Calculated properties

Nb2Co (P-3m1), -3% biaxial strain in the (0001) plane | WC | magnetic moment: 0.31 μ_B/atom